Simulation summary

With r²SCAN+rVV10, we obtain for the band of the bend of OH bonded to Hf (mixed with the torsion of OH bonded to Si; one mode per cell) at the reacting site after the step Hf-O-H* + ZrCl4 → Hf-O-ZrCl3* + HCl (earlier: HfCl4 binds at O-H and loses Cl as HCl, then H2O replaces the grafted group's Cl with OH, releasing HCl (three times)) on α-cristobalite SiO2(101) with 4.9 single silanols per nm² (1.6 nm² cell) (remark: such values missed their lab check in r2SCAN+rVV10; the product may have lower forms) an ω_harm of 468 cm-1 and a harmonic frequency ω of the deuterated analog (D for H) of 361 cm-1. With DFT (PBEsol), we obtain for the band of the C-H stretch of CH2 bonded to C and N (mixed with the symmetric C-H stretch of CH3 bonded to N; the lower in wavenumber of 2 such; 3 modes per cell) at the reacting site after the step Si-H* + Hf(NEtMe)4 → Si-Hf(NEtMe)3* + HNEtMe on hydrogen-terminated Si0.5Ge0.5(100) (2×1 reconstruction, one hydrogen atom at each end of every dimer) (slab model with a cell area of 1.2 nm²) (remark: one random arrangement of the alloy; the product may have lower forms) an intensity-weighted harmonic frequency ΣI_iω_i/ΣI_i of 2874 cm-1. Calculations on the band of the bend of OH bonded to three La (mixed with the antisymmetric La-O stretch of OH bonded to three La; the 5th highest in wavenumber of 6 such; 6 modes per cell) on hydroxyl-covered (0001) facet of hexagonal-phase La2O3 (10.0 OH/nm²) (slab model with a cell area of 1.2 nm²) with DFT (PBEsol) (remark: such values missed their lab check in r2SCAN+rVV10; one of several forms of this termination) yield an intensity-weighted harmonic frequency ΣI_iω_i/ΣI_i of 535 cm-1. Calculations on the band of the C-C stretch of CH bonded to two C and Ru (mixed with the bend of CH bonded to two C and Ru; the highest in wavenumber of 3 such; 2 modes per cell) at the reacting site before the step C5H5* → C5H4* + H* (earlier: Cp is adsorbed alone) on pristine Ru(0001) slab (slab model with a cell area of 1.0 nm²) with DFT (PBEsol) (remark: such values missed their lab check in r2SCAN+rVV10) yield an intensity-weighted harmonic frequency ΣI_iω_i/ΣI_i of 1271 cm-1. With PBEsol at r²SCAN's lattice, we obtain for Si on Hf's site next to Ti on Hf's site in monoclinic HfO2 (space group P21/c) (charge -1, C1 symmetry, local vibrational mode: the highest of 3, mainly a stretch of O-Si) (remark: its lab check passed, but had no case like this) a harmonic vibrational wavenumber of 865 cm-1. Calculations on a tellurium atom occupying an arsenic lattice site neighboring a silicon atom occupying an arsenic lattice site in zinc-blende GaAs (space group F-43m) (charge 0, Cs symmetry, local vibrational mode: the highest of 3) with RPBE at r²SCAN's lattice yield a vibrational wavenumber in the harmonic approximation using a cell with 64 sites and a single k point of 411 cm-1. With rev-vdW-DF2, we obtain for the band of the skeletal bend at CH bonded to two C, Ir and Pt (mixed with the skeletal bend at CH bonded to two C and Pt; the lower in wavenumber of 2 such; one mode per cell) at the reacting site after the step Pt(MeCp)Me3 → C9H15Pt* + H* (Pt(MeCp)Me3 dissociates at a C-H bond of the ring's methyl) on pristine Ir(111) slab (slab model with a cell area of 1.0 nm²) (remark: such values missed their lab check in r2SCAN+rVV10; the product may have lower forms) an ω_harm of 464 cm-1. Calculations on the band of the antisymmetric deformation of SiH3 bonded to O (the lower in wavenumber of 2 such; one mode per cell) at the reacting site before the step O-SiH3* + H2O → O-SiH2(OH)* + H2 (earlier: SiH3(NiPr2) binds at O-H and loses NiPr2 as HNiPr2) on a-InGaZnO4 (6.9 OH/nm²) (slab model with a cell area of 1.2 nm²) with r²SCAN+rVV10 (remark: such values missed their lab check in r2SCAN+rVV10; one small patch, and a learned potential made the glass) yield an ω_harm of 937 cm-1 and a harmonic frequency ω of the deuterated analog (D for H) of 679 cm-1. Calculations on the band of the skeletal bend at N bonded to two C and two Cu (mixed with the rock of CH3 bonded to N; the higher in wavenumber of 2 such; one mode per cell) at the reacting site after the step SiMe3(NMe2) → SiMe3* + NMe2* on pristine Cu(111) slab (slab model with a cell area of 0.9 nm²) with rev-vdW-DF2 (remark: such values missed their lab check in r2SCAN+rVV10; the product may have lower forms) yield an ω_harm of 478 cm-1. Calculations on the band of the symmetric Mo-C stretch of CH bonded to two C and three Mo (mixed with the Mo-C stretch of C bonded to three C and Mo; one mode per cell) at the reacting site after the step Pt(MeCp)Me3 → Pt(MeCp)Me2* + Me* on pristine Mo(110) slab (slab model with a cell area of 1.1 nm²) with r²SCAN+rVV10 (remark: such values missed their lab check in r2SCAN+rVV10; other bonds also changed, which the equation doesn't show; the product may have lower forms) yield an ω_harm of 346 cm-1 and a harmonic frequency ω of the deuterated analog (D for H) of 340 cm-1. Calculations on the band of the rock of SH2 bonded to Zn (mixed with the wag of SH2 bonded to Zn; 3 modes per cell) at the reacting site before the step S-H* + SiMe3(NMe2) → S-SiMe3* + HNMe2 on H2S-covered zinc-blende ZnS(110) (one molecule per topmost Zn, degree of dissociation into SH and H equal to 1/3) (slab model with a cell area of 1.2 nm²) with rev-vdW-DF2 yield an intensity-weighted harmonic frequency ΣI_iω_i/ΣI_i of 593 cm-1. With RPBE at r²SCAN's lattice, we obtain for B on Si's site next to a vacancy of C in 4H-SiC (space group P63mc) (4H polytype, charge 0, Cs symmetry, local vibrational mode: the highest of 2, mostly of atoms other than the defect's B, in a phonon gap) (remark: its lab check passed, but had no case like this) a harmonic vibrational wavenumber of 707 cm-1.